Calculated properties

| Compound | Symmetry | Theory | Result |
|---|---|---|---|
| ytterbium manganese antimonide YbMn₂Sb₂ | P3̄m1, trigonal | r2SCAN+rVV10 | mean Bader basin volume V_Bader of Yb 17.8 Å3; mean Bader basin volume V_Bader of Mn 16.5 Å3; mean Bader basin volume V_Bader of Sb 37.4 Å3 |
| ScMg3Cu8 | P3m1 | DFT-r2SCAN | mean Bader basin volume V_Bader of Sc 11.6 Å3; mean Bader basin volume V_Bader of Mg 6.1 Å3; mean Bader basin volume V_Bader of Cu 17.5 Å3 |
| manganese antimonide Mn₅Sb₄ | P6̄m2, hexagonal | DFT-r2SCAN | mean Bader basin volume V_Bader of Mn 13.7 Å3; mean Bader basin volume V_Bader of Sb 29.4 Å3 |
| Ca-Zn-Ga compound Ca₃Zn₆Ga₅ | Pmmn, orthorhombic | DFT-r2SCAN | mean Bader basin volume V_Bader of Ca 13.7 Å3; mean Bader basin volume V_Bader of Zn 18.2 Å3; mean Bader basin volume V_Bader of Ga 21.5 Å3 |
| CH8N4O4S | P-1 | r2SCAN+rVV10 | mean Bader basin volume V_Bader of C 4.3 Å3; mean Bader basin volume V_Bader of H 2.3 Å3; mean Bader basin volume V_Bader of O 16.8 Å3; mean Bader basin volume V_Bader of N 14.6 Å3; mean Bader basin volume V_Bader of S 3.6 Å3 |
| β-RbNdMo₂O₈ | - | DFT-r2SCAN | mean Bader basin volume V_Bader of Rb 27.1 Å3; mean Bader basin volume V_Bader of Nd 16.0 Å3; mean Bader basin volume V_Bader of Mo 10.2 Å3; mean Bader basin volume V_Bader of O 16.5 Å3 |
| LaYScZn | P4mm | DFT-r2SCAN | mean Bader basin volume V_Bader of La 35.9 Å3; mean Bader basin volume V_Bader of Y 23.0 Å3; mean Bader basin volume V_Bader of Sc 17.7 Å3; mean Bader basin volume V_Bader of Zn 29.9 Å3 |
| Ca-Rh-In-Sn compound Ca₂Rh₂In₃Sn | Cm, monoclinic | DFT-r2SCAN | mean Bader basin volume V_Bader of Ca 14.3 Å3; mean Bader basin volume V_Bader of Rh 24.3 Å3; mean Bader basin volume V_Bader of In 24.7 Å3; mean Bader basin volume V_Bader of Sn 26.3 Å3 |